Simulation summary

Compound; Space group; Case; Theory; Remark; Result
LiNbO3 (lithium niobate); R3c, rhombohedral; LiNbO3-type structure, in biaxial tension in (10-10), equal strains in the plane, free along its normal; r²SCAN; not checked against measurements; "ideal biaxial tensile strength σid (first peak in true stress) 10.2 GPa; biaxial ε_eng at σ_peak 6.4 %; theoretical strength as a fraction of the biaxial elastic modulus 0.040"
MoSi2; I4/mmm; C11b structure, in biaxial tension in (110), equal strains in the plane, free along its normal; r²SCAN; "not checked against measurements; in r2SCAN an instability sets in before the peak"; "ideal biaxial tensile strength σid (first peak in true stress) 34.6 GPa; biaxial ε_eng at σ_peak 14 %; theoretical strength as a fraction of the biaxial elastic modulus 0.060"
TaN (tantalum nitride); P-6m2, hexagonal; WC-type structure, in biaxial tension in (11-20), equal strains in the plane, free along its normal; GGA-PBEsol; not checked against measurements; "ideal biaxial tensile strength σid (first peak in true stress) 54.3 GPa; biaxial ε_eng at σ_peak 12 %"
WSi2 (tungsten disilicide); I4/mmm, tetragonal; C11b structure, in biaxial tension in (100), equal strains in the plane, free along its normal; r²SCAN; "not checked against measurements; in r2SCAN an instability sets in before the peak"; "ideal biaxial tensile strength σid (first peak in true stress) 32.8 GPa; biaxial ε_eng at σ_peak 11.4 %; theoretical strength as a fraction of the biaxial elastic modulus 0.058"
Rh (rhodium metal); Fm-3m, cubic; in biaxial tension in (100), equal strains in the plane, free along its normal; r²SCAN; "not checked against measurements; run without spin, though a magnetic state lies lower at the highest stress; in r2SCAN an instability sets in before the peak"; "ideal biaxial tensile strength σid (first peak in true stress) 23.5 GPa; biaxial ε_eng at σ_peak 9.3 %; theoretical strength as a fraction of the biaxial elastic modulus 0.049"
Al2O3; R-3c; corundum-type structure, in biaxial tension in (10-10), equal strains in the plane, free along its normal; GGA-PBEsol; "not checked against measurements; in r2SCAN an instability sets in before the peak"; "ideal biaxial tensile strength σid (first peak in true stress) 33.4 GPa; biaxial ε_eng at σ_peak 10.5 %"
C (carbon); Fd-3m, cubic; in biaxial tension in (110), equal strains in the plane, free along its normal; GGA-PBEsol; not checked against measurements; "ideal biaxial tensile strength σid (first peak in true stress) 93.7 GPa; biaxial ε_eng at σ_peak 16 %"
Ga2O3 (gallium(III) oxide); C2/m, monoclinic; β-gallia-type structure, axes b < c < a, β = 104°, in biaxial tension in (010), equal strains in the plane, free along its normal; RPBE; "not checked against measurements; the structure may change to another form before the highest stress; in r2SCAN an instability sets in before the peak"; "ideal biaxial tensile strength σid (first peak in true stress) 16.7 GPa; biaxial ε_eng at σ_peak 14 %"